Calculated properties

With GGA-PBE, we obtain for ordered InSb0.25P0.75 (P-43m) a calculated gap between filled and empty levels of 0.000 eV.
Calculations on the V_O^{×} defect (next to 2 W) in tetragonal tungstia (P4/nmm) (supercell of 32 atoms, under tungsten-rich conditions) with GGA-PBEsol (remark: doubtful: it includes the strain energy of another functional's geometry) yield a defect formation energy of 1.05 eV.
With mBJ, we obtain for ordered Sc0.75Al0.25N (I4/mmm) a calculated widest gap near the Fermi level of 1.389 eV and a calculated gap between filled and empty levels of 1.389 eV.
Calculations on a 2D slab of ordered AlSe0.5S0.5 (R3m) (3-layer stack) with PBE+D3(BJ) (remark: doubtful) yield an electron affinity of 4.06 eV.